{"formula": "sapphire (alumina)", "case": "pair made of a F-for-O substitution and a F-for-O substitution (F_O–F_O), in the q = -2 charge state", "xc": "r2SCAN", "remark": "such values missed their lab check, which had only other elements", "Al 2p XPS binding energy shift from the pristine host (initial-state approximation, one atom 1.7 Å away from the defect center) [eV]": -1.86, "Al 2p XPS binding energy shift from the pristine host (initial-state approximation, one atom 1.8 Å away from the defect center) [eV]": -0.84, "Al 2p XPS binding energy shift from the pristine host (initial-state approximation, one atom 1.9 Å away from the defect center) [eV]": -0.12, "Al 2p XPS binding energy shift from the pristine host (initial-state approximation, one atom 2.3 Å away from the defect center) [eV]": -1.39, "Al 2p XPS binding energy shift from the pristine host (initial-state approximation, one atom 2.6 Å away from the defect center) [eV]": -0.25, "Al 2p XPS binding energy shift from the pristine host (initial-state approximation, one atom 3.2 Å away from the defect center) [eV]": -0.59}
{"formula": "wurtzite aluminum nitride", "case": "pair made of H at an interstitial site and a vacant Al site (H_i–Va_Al), in the q = -2 charge state", "xc": "r2SCAN", "remark": "such values missed their lab check, which had only other elements", "initial-state contribution to the Al 2p XPS binding-energy shift from the pristine crystal, averaged over 3 atoms 2.7 Å from the defect centre [eV]": -0.70, "Al 2p XPS binding energy shift from the pristine host (initial-state approximation, one atom 3.0 Å away from the defect center) [eV]": -1.22, "initial-state contribution to the Al 2p XPS binding-energy shift from the pristine crystal, averaged over 4 atoms 3.1 Å from the defect centre [eV]": -1.33, "initial-state contribution to the Al 2p XPS binding-energy shift from the pristine crystal, averaged over 2 atoms 3.3 Å from the defect centre [eV]": -1.25, "initial-state contribution to the Al 2p XPS binding-energy shift from the pristine crystal, averaged over 2 atoms 3.5 Å from the defect centre [eV]": -1.35}